First-principles data

| Compound | System | Functional | Remark | Shortest edge of the pseudocubic cell [Å] | Middle edge of the pseudocubic cell [Å] | Longest edge of the pseudocubic cell [Å] |
|---|---|---|---|---|---|---|
| P42/nmc-phase HfO₂ whose cation sites are 3.12% Ba and whose O sites are 1.56% vacant, the vacancies compensating the dopant | epitaxial constraint: polar phase (111), biaxial strain +3%, orientation of lowest energy for this phase, 1 SQS, Hf₃₁BaO₆₃ | DFT-r2SCAN | not checked against measurements; the tetragonal cell is distorted, and is tetragonal only on average | 5.136 | 5.160 | 5.248 |